monoclinic Ca2Mg4TeS5 (space group No. 12); PBEsol; density: 3.159 g/cc; ⟨d_NN⟩: 2.659 Å; cell length a: 20.01 Å; unit-cell edge length b: 3.864 Å; cell length c: 6.713 Å; lattice angle β of the conventional cell: 109.6 °
YMoN3 (space group Ama2); M11-L; direction-averaged hole mass m_h (harmonic mean): 0.870 m_e
Ga3AlAsSb3 (space group Pmm2); r2SCAN; direction-averaged hole mass m_h (harmonic mean): 0.108 m_e
trigonal InCdGaF6 (indium cadmium gallium fluoride) (space group No. 149), (0001) biaxial strain, ε = +3.6%; evGW0@r²SCAN; calculated energy band gap: 5.48 eV
rhombohedral ZrNb2C2 (zirconium niobium carbide) (space group No. 166), fixed TaNb2C2 cell; r2SCAN; ρλ figure of merit for c-axis transport: 25.18 10⁻¹⁶ Ω m²
L12 PtNi3 (space group No. 221); PBEsol; formation energy: -0.07 eV per atom
tetragonal Mo2Ge3 (molybdenum germanide) (space group No. 139); r2SCAN; formation energy: 0.05 eV per atom
monoclinic HfO2 (hafnium oxide) (space group No. 12); PBEsol; lowest q = 0 optical phonon frequency ν_opt (minus sign if imaginary): 121.5 cm⁻¹
tetragonal ordered In0.25Al0.75P (space group No. 115); PET-OMat-S+D3(BJ) (machine-learned potential); average volume per atom: 21.4 Å^3/atom
Co2AgAl (space group P3m1); EAM (force field); compression modulus: 130 GPa
tetragonal Au2AgSn intermetallic (space group No. 119); r2SCAN; mean density of states in a window of roughly ±0.2 eV centred on E_F: 0.270 states/eV per atom; average Fermi velocity: 9.804 10⁵ m/s; direction-averaged Drude plasma frequency: 6.512 eV; ħω_p,ab: 7.071 eV; bare c-axis plasma frequency ω_p,c: 5.219 eV; ρ × λ (directional average): 13.53 10⁻¹⁶ Ω m²
HfNbTa2Ge2 (space group Cmcm); PBEsol; mean density of states in a window of roughly ±0.4 eV centred on E_F: 0.471 states/eV per atom
cubic ZrPtCoAl intermetallic (space group No. 216); PBEsol (remark: not the ground state); average volume per atom: 15.2 Å^3/atom
monoclinic K2NaH2F (space group No. 8); DD-RSH-CAM; calculated min. direct gap: 6.834 eV
monoclinic InAl2AsPSb (space group No. 5); TPSS (remark: doubtful: it includes the strain energy of another functional's geometry); formation energy: -0.29 eV per atom
rhombohedral InSiP (space group No. 160); r2SCAN; density: 4.062 g/cc; ⟨d_NN⟩: 2.422 Å; cell length a: 4.038 Å; cell length c: 30.21 Å; ⟨d_NN⟩ (In site, 4-fold coordination): 2.537 Å